{"compound": "Cu3NbTeSe3", "space_group": "R3m", "method": "r²SCAN", "largest longitudinal e [C/m²]": 0.16, "largest longitudinal d [pC/N]": 3.3, "largest shear d [pC/N]": 5.5, "size of hydrostatic d [pC/N]": 1.6, "largest longitudinal g [mV m/N]": 48.1, "largest thickness coupling k2 [%]": 0.5}
{"compound": "SrAu3Ge", "space_group": "P4/nmm", "method": "r²SCAN", "rms displacement along one axis at 298 K (Sr) [Å]": 0.120, "rms displacement along one axis at 298 K (Au) [Å]": 0.171, "rms displacement along one axis at 298 K (Ge) [Å]": 0.105}
{"compound": "Na3LiZnTeO6", "space_group": "C2", "system": "calculated at 300 K", "method": "r²SCAN", "median free path (heat carriers) [nm]": 25, "median speed (heat carriers) [km/s]": 3.5, "median lifetime (heat carriers) [ps]": 6.1}
{"compound": "CoRuF5", "space_group": "C2/c", "method": "r2SCAN+U", "remark": "has imaginary modes; without LO-TO splitting", "highest zone-center phonon frequency [cm-1]": 615}